Simulation summary

With ωB97X-D3(BJ), we obtain for the reactant complex of the gas-phase ligand exchange PtH2(MeCp)(CH3) + AlH3 → PtH3(MeCp) + AlH2(CH3) (singlet) a relative entropy at 298 K and 1 bar (vs. separated reactants) of -152.9 J/(mol K), a bond length d_Pt–Al of the additional bond between the two reacting species of 2.76 Å, a Pt-Al Mayer bond order (extra bond between the reactants) of 0.34, a bond length d_H–Al of the additional bond between the two reacting species of 2.08 Å, a H-Al Mayer bond order (extra bond between the reactants) of 0.17 and a net charge of the first reactant fragment from Hirshfeld population analysis of 0.35 e.
Calculations on Si on Al's site next to Zr on Al's site in wurtzite AlN (space group P63mc) (charge 0, spin 1, about C1 symmetry, nucleus: Si with 4 N at 1.71 to 1.79 Å, part of the defect, 3.2 Å from the atom with the most spin) with HSE06 (remark: the isotropic part lacks core polarization) yield a ²⁹Si a_iso of -22.8 MHz and an anisotropic part b of the silicon-29 hyperfine interaction (where A∥ = a + 2b) of 0.82 MHz.
Calculations on Ta diffusion along the Mo(110)/Ti-terminated TiN(111) coincidence interface (14:13 coincidence cell, rotation angle 0.8°, TiN strained by 0.2% and -2.7%) with RPBE (remark: the same calculation in r2SCAN missed its lab check; an idealized interface) yield a substitutional tantalum energy relative to the most stable tantalum state there of 0.00 eV and an energy of substitutional Ta paired with an Mo-site vacancy, relative to the lowest-energy Ta state there of 2.58 eV.
Calculations on one Ne atom on free-standing pristine monolayer InSe with transition-state theory on rev-vdW-DF2 on r²SCAN+rVV10 geometries (remark: not checked against measurements; rough, by a factor of ten or more; no tunnelling) yield a log10 of the through-sheet barrier-crossing rate (s⁻¹ per pore, from the gas phase at 1 bar, 25 °C) of -34.0 and a log10 of the through-sheet barrier-crossing rate (s⁻¹ per pore, from the gas phase at 1 bar, 400 °C) of -11.6.
Calculations on the Sn_Ga–Li_Zn pair in InGaZnO4 (IGZO) (space group P2/m) (Ga and Zn ordered in rows, charge +1, spin 1/2, about C1 symmetry, nucleus: Ga with 5 O at 1.86 to 2.10 Å, 1.98 Å from the atom with the most spin) with r²SCAN on HSE06 geometries yield a ⁶⁹Ga quadrupole coupling constant of 19.7 MHz and an integrated spin magnetization in the atom's Voronoi volume of -0.010 electrons.
Calculations on N2 as a molecular interstitial in an amorphous oxide with cation composition In:Zn = 5:1 (averaged over sites bordering voids) with HISS + transition-state theory with r²SCAN prefactors (remark: a learned potential made the glass; not checked against measurements; a lower hop is often missed; one hop doesn't show how mobile it is) yield a common logarithm of the N2 jump rate over the lowest barrier, per second, 100 °C, charge state 0 of -11.4, a common logarithm of the N2 jump rate over the lowest barrier, per second, 250 °C, charge state 0 of -4.6 and a common logarithm of the N2 jump rate over the lowest barrier, per second, 400 °C, charge state 0 of -0.8.
Calculations on the reaction C=C + HBr → C(Br)-CH of one molecule with one C=C bond in a-C:H with 36 at.% H (modeled as C96H54) (at one 1.34 Å bond picked as typical, with the attacked C bonded to 1 H and 2 C, and the double bond's other C to 3 C at angles of 113° and 127° to the bond) with r²SCAN+rVV10 (remark: the glass is a bond-switching model; the highest of 2 saddles) yield a ΔE_ZPE at the TS (vs. free gas + empty glass) of 0.10 eV.
With HISS, we obtain for the V_O–N_O pair in monoclinic hafnium oxide (3-fold Hf-coordinated O site (mean distance 2.08 Å) and 3-fold Hf-coordinated O site (mean distance 2.08 Å), total magnetic moment 0 μB for q = +3 and 1 μB for q = +2, metastable configuration for q = +2) (remark: one charge is never the lowest (negative U); this method missed its lab check) a transition level ε(3+/2+) measured from the VBM of 4.33 eV and a transition level ε(3+/2+) measured down from the CBM of 2.24 eV.
Calculations on a B_i center in gallium aluminum arsenide Ga7AlAs8 (space group F-43m) (ordered alloy) with DD-RSH-CAM (remark: a lower state may be missing; a charge may not be stable; this method missed its lab check on levels) yield a ZPL for capture of a valence-band hole (initial charge state 0) of 1.18 eV and a relaxation energy for hole capture in charge state 0 of 0.72 eV.
With ωB97X-D3(BJ), we obtain for the gas-phase protolysis Sc(acac)3 + HCl → Sc(acac)2Cl + Hacac (Hacac: acetylacetone (enol), acac: acetylacetonate) a molar reaction entropy ΔrS at T = 298 K and p = 1 bar of 42.8 J/(mol K) and a change in zero-point energy on reaction of 13.4 kJ/mol.
Calculations on a NH-decorated O vacancy near the interface of orthorhombic Hf0.5Zr0.5O2(100) on an amorphous SiO2 layer (0.3 Å from interface 1, on the orthorhombic Hf0.5Zr0.5O2 side) with r2SCAN (remark: one site in one model; one charge is only metastable; the same calculation in HSE06 missed its lab check) yield a (0/-1) charge transition level above the VBM of orthorhombic Hf0.5Zr0.5O2 of 4.59 eV.
Calculations on a polar Pca2_1 ZrO2(001) slab between the Ti faces of two TiB2(0001) electrodes shorted together (8-cation-plane slab, TiB2 of AlB2 type strained in plane to fit the ferroelectric, abrupt interfaces, no domain walls, P taken relative to the cubic CaF2-type phase, planes counted from the interface where P points into the film) with r²SCAN+rVV10 (remark: not checked against measurements; the film became distorted at an interface) yield a cation ⟨q_Bader⟩ in cation layer 7 of 2.54 e and a cation ⟨q_Bader⟩ in cation layer 8 of 1.99 e.
Calculations on the La_Al–Ge_Al pair in α-alumina (charge +2, spin 1/2, about C1 symmetry, nucleus: Al with 6 O at 1.78 to 2.24 Å, 2.24 Å from the atom with the most spin) with HSE06 (remark: the isotropic part lacks core polarization) yield a ²⁷Al principal hyperfine constant Aii (smallest in magnitude) of -19.4 MHz, an intermediate-magnitude principal component of A(²⁷Al) of -20.1 MHz and a largest-magnitude principal value of the ²⁷Al hyperfine tensor of -20.8 MHz.
Calculations on CH3OH adsorbed on Ru(10-15) precovered with 1.8 (Cp) per nm² (1.69 nm² cell) with rev-vdW-DF2 (remark: this method missed its lab check on clean surfaces; the clean surface's cell may differ in width) yield a weakening of adsorption relative to the clean surface (positive if weaker) of 0.20 eV.
With LAK on r²SCAN geometries, we obtain for a Ga atom (bonded to 4 O; to 5 O without the defect; 3.47 Å from the defect) at an O vacancy (charge +2; the missing O was bonded to 3 Ga; nearest metals Ga at 1.9 Å, Ga at 1.9 Å, Ga at 2.0 Å, Ga at 3.1 Å and Ga at 3.2 Å) in amorphous Ga2O3 (a-Ga2O3) (remark: such values missed their lab check; a learned potential made the glass) a gallium-71 quadrupolar coupling C_Q of 26.7 MHz.
With G0W0@ωB97X-D3(BJ)//ωB97X-D3(BJ), we obtain for gaseous AlMe2(OEt) (name: ethoxodimethylaluminium) (remark: not checked against measurements) a binding energy of occupied level 8, counted from the highest, with levels of like energy grouped of 14.4 eV, a binding energy of occupied level 9, counted from the highest, with levels of like energy grouped of 15.8 eV, a binding energy of occupied level 10, counted from the highest, with levels of like energy grouped of 16.4 eV, a binding energy of occupied level 11, counted from the highest, with levels of like energy grouped of 20.3 eV, a binding energy of occupied level 12, counted from the highest, with levels of like energy grouped of 21.9 eV and a binding energy of occupied level 13, counted from the highest, with levels of like energy grouped of 23.9 eV.
Calculations on a shorted capacitor of wurtzite Al0.67Sc0.33N (0001) on Mo(110) and under Ru(0001) (8 cation planes thick, ordered alloy with zigzag chains of the rarer cation, bcc Mo and hcp Ru strained to fit the film, abrupt single-domain model, polarized away from the top interface) with PBEsol on r²SCAN+rVV10 geometries (remark: not checked against measurements) yield an internal electric field along the film normal (positive along the polarization) of -1.0 MV/cm.
Calculations on a Cl atom (bonded to Mo, and to Pt of the surface; Cl-Mo 2.73 Å, Cl-surface Pt 2.34 Å) of intact adsorbed MoO2Cl2 on uncovered (111) face of platinum (adsorbed at a surface density of 0.94 × 10¹⁴ per cm²) with RPBE ΔSCF on r²SCAN+rVV10 geometries (remark: its lab check passed, but had no case like this; partly dissociated, with a bond stretched by over 18%) yield a Cl 2p3/2 binding energy (referenced to the Fermi level, calibrated to one measured line) of 197.52 eV.
With LC-ωPBE-D3(BJ)/SMD//B3LYP-D4, we obtain for the aqueous oxidation of the Si-B bond of SiF3-BH3⁻ (a cluster model of boron-doped silicon) by peracetic acid (3 further explicit waters, etchant at 1 mol/L, an alternative to the lowest path found, one-step oxidation) (remark: this method missed its lab check) a ΔG‡ at 25 °C (maximum rise in G from the reactants or any prior minimum) of 133.0 kJ/mol.
Calculations on an O atom (bonded to 1 In and 2 Ga; 2.64 Å from the defect) at an O vacancy (charge +2; the missing O was bonded to 3 In and 1 Ga; nearest metals In at 2.0 Å, In at 2.0 Å, Ga at 2.2 Å, In at 2.6 Å and Ga at 3.7 Å) in amorphous indium-gallium oxide (3:1 In:Ga) with r2SCAN (remark: such values missed their lab check; a learned potential made the glass) yield an electric quadrupole coupling constant C_Q of the O-17 nucleus of 5.07 MHz and an electric-field-gradient (EFG) asymmetry η of 0.74.
Calculations on the In_Sn–Ga_Sn pair in rutile tin dioxide (space group P42/mnm) (lowest-energy configuration for each charge state) with r2SCAN (remark: the pair may not be bound; not checked against measurements) yield a lowest of the three principal elastic dipole components, charge -2, Fermi level pinned to the VBM (positive = lattice dilation) of -0.3 eV, a middle eigenvalue of the elastic dipole tensor, charge state -2, EF at the valence band maximum (positive for lattice expansion) of 0.1 eV and an elastic dipole tensor, max. principal value (q = -2, EF at VBM, > 0 for expansion) of 3.1 eV.
Calculations on outward diffusion of O at the TiN(100) surface (1.4 O nm⁻², initial state: lowest-energy site 2.15–4.3 Å deep, final state: lowest-energy site ≤ 2.15 Å deep) with rev-vdW-DF2 (remark: not checked against measurements) yield an overall ΔE‡ (no ZPE correction) of 1.97 eV, a zero-point vibrational energy (ZPVE) correction to the barrier height of -0.03 eV and an attempt frequency ν0 (T = 300 °C) of 8.9e+12 s⁻¹.
With HSE06 (relaxed in HSE06) + transition-state theory with r²SCAN prefactors, we obtain for an O vacancy in amorphous In-Ga-Zn oxide (In:Ga:Zn = 3:2:1) (174-atom sample no. 1) (remark: a learned potential made the glass; not checked against measurements) a log10(D [cm²/s]) (q = +2, T = 100 °C) of -20.1.
Calculations on the fourth transition state in the aqueous cleavage of the Si-P bond of SiF3-PH2 (a cluster model of phosphorus-doped silicon) by HF (3 further explicit waters, etchant at 1 mol/L, associative path; at this point: Si-P breaks and H transfer) with B3LYP-D4/C-PCM yield a Si-P bond distance (bond to the leaving group) of 2.938 Å and an abs(ν_imag) of 54 1/cm.
Calculations on an F atom (bonded to 2 Zn of the surface) of reacted HF (split into F (on Zn) and H (on O)) on bare w-ZnO(10-10) (adsorbed at a surface density of 0.75 × 10¹⁴ per cm²) with r²SCAN on r²SCAN+rVV10 geometries (remark: other products may be lower) yield a ground-state Bader charge of F of -0.76 e, a Bader charge on core-ionised F, counting the hole's positive charge of -0.02 e and an extra electrons in the adsorbate's Bader volumes with the core hole relative to the ground state (overestimate of charge transfer) of 0.26.
With PBEsol on r²SCAN geometries, we obtain for Rh migration by the vacancy mechanism in Nb2N (space group P-31m) (on Nb's site, paired with a vacancy of Nb, rich limits set by the pure elements or spontaneous vacancies, ignoring other compounds) (remark: the same calculation in r2SCAN missed its lab check; diffusion in real samples may be far faster) a diffusion activation energy at the equilibrium vacancy concentration under Nb-rich conditions of 5.72 eV and a diffusion activation energy at the equilibrium vacancy concentration under N-rich conditions of 4.11 eV.
Calculations on a Si dangling bond (backed by three N) with added Cl near the interface of SiO2 on Si3N4 (model 2) (2.3 Å into the amorphous Si3N4 from interface 1) with HSE06 (remark: one site in one model; the site was built around H, so may be tight; a lower structure may be missing; not checked against measurements) yield a defect passivation energy, Cl2 molecule reference, mid-gap Fermi level of amorphous Si3N4 (negative = energy released) of -2.89 eV and a reaction energy of passivation by HCl with release of 1/2 H2, Fermi level at midgap of amorphous Si3N4 (negative = exothermic) of -1.91 eV.
With r2SCAN, we obtain for Pd on Nb's site in ferroelectric LiNbO3 (space group R3c) (remark: this charge state isn't settled) a minimum Pd–O interatomic distance in charge state +4 of 1.92 Å and a magnitude of the Pd displacement from its lattice site for defect charge +4 of 0.56 Å.
With RPBE, we obtain for H diffusion along the coincidence interface of Ru(0001) with β-Si3N4(0001) (25:3 coincidence cell, rotation angle 30°, Si3N4 strained by 2.6% and 2.6%) (remark: the same calculation in r2SCAN missed its lab check; an idealized interface) a H interstitial migration barrier along [2-1-10] of 0.85 eV and a H interstitial migration barrier along [01-10] of 0.85 eV.
Calculations on an ordered monolayer of the alkyne C14H26 (R-C≡CH → RCC* + ½ H2, R = dodecyl) on clean Ag(111) single-crystal surface (coverage 3.97 molecules nm⁻², 2 per surface cell) with rev-vdW-DF2 (remark: this kind of calculation missed its lab check; such changes were mostly too negative) yield a ΔWF upon coating of -1.36 eV.
Calculations on interstitial H near the Si(111)/SiO2 interface (Δz = 0.8 Å into Si from interface 1, 2 Si bonded in the +1 state, 1 Si in the -1 state) with HSE06 (remark: one site in one model; a metastable level; this method missed its lab check) yield a (+1/0) charge transition level above the Si VBM of 1.06 eV, a thermodynamic transition level (+1/0), energy below the conduction band minimum of Si of 0.07 eV, a trap energy ET − EV for the +1/0 transition, with respect to the a-SiO2 valence band of 4.56 eV and a trap depth below the conduction band of amorphous SiO2, +1/0 transition of 2.92 eV.
Calculations on loss of one H atom from adsorbed CH3CH2C to the surface, forming CH3CHC* and H*, on Si-terminated Mo5Si3(110) with harmonic transition-state theory on RPBE//rev-vdW-DF2 yield a 200 °C forward rate constant, log10(k/s⁻¹) of 7.5, a 300 °C forward rate constant, log10(k/s⁻¹) of 8.4, a 400 °C forward rate constant, log10(k/s⁻¹) of 9.0 and a base-10 logarithm of the per-site reverse rate constant in s⁻¹ at 300 °C and unit coverages of 8.8.